compound, symmetry, case, functional, remark, result
MoB, C2/c, "Pt substituting for Mo, 1 in 14", HSE06 hybrid DFT, -, substitution energy E_sub 2.03 eV
magnesium cadmium selenide (MgCd4Se5), "I-4, #82", "(100)-oriented surface, 4.8-Å-thick slab", BEEF-vdW, doubtful: it includes the strain energy of another functional's geometry, specific surface energy 0.52 J m-2
Sr-Cu-In compound SrCu2In5, "C2/m, #12", "(001)-oriented surface, 12.1-Å-thick slab", r2SCAN meta-GGA, -, D(E) averaged from about 0.2 eV below to about 0.2 eV above EF 0.384 states/eV per atom
Ta-Ru compound TaRu3, "R-3m, #166", -, PET-OMAD-S (machine-learned potential), -, cell volume per atom 14.3 Å³/atom